crystal, system, method, remark, result
amorphous Si3N4 with 4.3 NH2 and 4.3 NH per nm², "surface N atom (bonded to 2 H and Si, and to B of the adsorbate; 0.9 Å below the adsorbate-free surface's top heavy atom) beside intact adsorbed BF3, coverage 0.86 per nm²", r2SCAN+rVV10, "one small patch, and a learned potential made the glass; the surface is metastable, as it has a lower form", N–H bond length 1.02 Å; N–Si bond length 1.84 Å; distance from surface N to the bonded B atom of the adsorbate 1.63 Å
α-cristobalite SiO2(101) surface with 4.9 single silanol groups per nm², "N atom (in C12H34N4Zr; bonded to H, 2 C and Zr; donating an H bond to O) of reacted Zr(NEtMe)4 (turned into C12H34N4Zr (with H2 from the slab, on O)), coverage 0.61 per nm²", r2SCAN+rVV10, other products may be lower, N–H bond length 1.05 Å; minimum bond distance r_min(N–C) 1.47 Å; maximum N–C bond length 1.48 Å; N–Zr bond length 2.34 Å; d(H···O) of the donated H-bond 1.70 Å; vertical offset Δz from the highest non-H atom of the pre-adsorption surface 1.8 Å